First-principles data

| Crystal | Symmetry | Functional | Result |
|---|---|---|---|
| Pr3NbO7 | Cmcm | r2SCAN shifted to the HSE06 gap | index of refraction along a at a wavelength of 589 nm 2.17; index of refraction along b at a wavelength of 589 nm 2.15; refractive index n in the crystallographic c direction at λ = 589 nm 2.13 |
| tetragonal MgLa2O2Se2 | P-4m2 | r2SCAN shifted to the HSE06 gap | refractive index at 589 nm (E ⊥ c) 2.38; refractive index n in the crystallographic c direction at λ = 589 nm 2.30 |